DFT results

PET-OMat-S (machine-learned potential) gives RhPt (R-3m) an E_form of 0.0 eV per atom.